Calculated properties

When tricarbonyl(trimethylenemethane)ruthenium adsorbed on a full inhibitor layer of butyltrihydroxysilane (bound by Si(nBu)(OH)3 + H* → SiC4H11O2* + H2O; 2.8 per nm²) on amorphous SiO2 with 4.1 OH per nm² (1.45 nm² cell) is calculated with transition-state theory on ωB97M-V//r²SCAN+rVV10 (remark: not checked against measurements; one patch of a glass that a learned potential made; the slab has a lower form; with estimated vibrations), the Arrhenius activation energy of molecular desorption at 250 °C is 0.65 eV, the log10 of the molecular desorption rate constant in s⁻¹ at 150 °C is 9.8, the log10 of the molecular desorption rate constant in s⁻¹ at 250 °C is 11.3 and the log10 of the molecular desorption rate constant in s⁻¹ at 350 °C is 12.3. When Mo(CO)6 adsorbed on a full inhibitor layer of methanesulfonic acid (bound by MeSO3H → CH3SO3* + ½ H2; 5.9 per nm²) on clean Mo(110) (lateral cell area: 1.54 nm²) is calculated with transition-state theory on r²SCAN+rVV10 (remark: not checked against measurements; with estimated vibrations), the Arrhenius activation energy of molecular desorption at 250 °C is 0.38 eV, the log10 A (s⁻¹), molecular desorption, 250 °C is 16.4, the log10 of the molecular desorption rate constant in s⁻¹ at 150 °C is 11.9 and the log10 of the molecular desorption rate constant in s⁻¹ at 250 °C is 12.8. We ran transition-state theory on r²SCAN+rVV10 on isopropoxodimethylaluminium adsorbed on a full inhibitor layer of acetylacetone (enol) (bound by Hacac → C5H7O2* + ½ H2; 2.7 per nm²) on clean W(110) (lateral cell area: 1.48 nm²) (remark: not checked against measurements; with estimated vibrations) and found that its Arrhenius activation energy of molecular desorption at 250 °C is 0.48 eV, its log10 A (s⁻¹), molecular desorption, 250 °C is 17.6, its log10 of the molecular desorption rate constant in s⁻¹ at 150 °C is 11.8 and its log10 of the molecular desorption rate constant in s⁻¹ at 250 °C is 12.9. We ran transition-state theory on rev-vdW-DF2//r²SCAN+rVV10 on tricarbonyl(2,3-dimethylbutadiene)ruthenium adsorbed on a full inhibitor layer of acetylacetone (enol) (bound by Hacac + NH2* → C5H7O2* + NH3; 3.4 per nm²), less one molecule per cell, on amorphous Si3N4 with 4.3 NH2 and 4.3 NH per 100 Å² of surface (lateral cell area: 1.16 nm²) (remark: not checked against measurements; one patch of a glass that a learned potential made; the slab has a lower form; with estimated vibrations) and found that its Arrhenius activation energy of molecular desorption at 250 °C is 0.60 eV, its log10 of the molecular desorption rate constant in s⁻¹ at 150 °C is 11.3 and its log10 of the molecular desorption rate constant in s⁻¹ at 250 °C is 12.7. We ran transition-state theory on rev-vdW-DF2//r²SCAN+rVV10 on tricarbonyl(trimethylenemethane)ruthenium adsorbed on a full inhibitor layer of thiophene (bound by thiophene → C4H4S*; 2.5 per nm²) on clean Ru(0001) (lateral cell area: 1.57 nm²) (remark: not checked against measurements; with estimated vibrations) and found that its Arrhenius activation energy of molecular desorption at 250 °C is 0.58 eV, its log10 of the molecular desorption rate constant in s⁻¹ at 150 °C is 10.6, its log10 of the molecular desorption rate constant in s⁻¹ at 250 °C is 11.9 and its log10 of the molecular desorption rate constant in s⁻¹ at 350 °C is 12.8. When tetrakis(dimethylamido)titanium adsorbed on amorphous HfO2 with 6.7 OH per 100 Å² of surface (lateral cell area: 1.19 nm²) is calculated with transition-state theory on r²SCAN+rVV10 (remark: not checked against measurements; includes a rearrangement of the surface; one patch of a glass that a learned potential made), the Arrhenius activation energy of molecular desorption at 250 °C is 1.62 eV, the log10 A (s⁻¹), molecular desorption, 250 °C is 22.5, the log10 of the molecular desorption rate constant in s⁻¹ at 150 °C is 3.2, the log10 of the molecular desorption rate constant in s⁻¹ at 250 °C is 6.9, the log10 of the molecular desorption rate constant in s⁻¹ at 350 °C is 9.4 and the log10 of the molecular desorption rate constant in s⁻¹ at 450 °C is 11.2. We ran transition-state theory on r²SCAN+rVV10 on HfCl4 adsorbed on a full inhibitor layer of ethanol (bound by EtOH + OH* → C2H5O* + H2O; 5.4 per nm²) on amorphous Al2O3 with 7.2 OH per nm² (1.11 nm² cell) (remark: not checked against measurements; one patch of a glass that a learned potential made; the slab has a lower form; with estimated vibrations) and found that its Arrhenius activation energy of molecular desorption at 250 °C is 0.89 eV, its log10 A (s⁻¹), molecular desorption, 250 °C is 17.0, its log10 of the molecular desorption rate constant in s⁻¹ at 150 °C is 6.4, its log10 of the molecular desorption rate constant in s⁻¹ at 250 °C is 8.5 and its log10 of the molecular desorption rate constant in s⁻¹ at 350 °C is 9.8. When TaCl5 adsorbed on bare Cu(111) (0.88 nm² cell) is calculated with transition-state theory on rev-vdW-DF2//r²SCAN+rVV10 (remark: this method missed its lab check on desorption), the Arrhenius activation energy of molecular desorption at 250 °C is 0.88 eV, the log10 of the molecular desorption rate constant in s⁻¹ at 150 °C is 6.1, the log10 of the molecular desorption rate constant in s⁻¹ at 250 °C is 8.1, the log10 of the molecular desorption rate constant in s⁻¹ at 350 °C is 9.5 and the log10 of the molecular desorption rate constant in s⁻¹ at 450 °C is 10.4. When bis(ethylbenzene)molybdenum adsorbed on a full inhibitor layer of acetylacetone (enol) (bound by Hacac → C5H7O2* + ½ H2; 3.4 per nm²), less one molecule per cell, on bare TiN(100) surface (lateral cell area: 1.78 nm²) is calculated with transition-state theory on r²SCAN+rVV10 (remark: not checked against measurements; its electronic state is in doubt; with estimated vibrations), the Arrhenius activation energy of molecular desorption at 250 °C is 0.63 eV, the log10 A (s⁻¹), molecular desorption, 250 °C is 18.4, the log10 of the molecular desorption rate constant in s⁻¹ at 150 °C is 11.0 and the log10 of the molecular desorption rate constant in s⁻¹ at 250 °C is 12.4.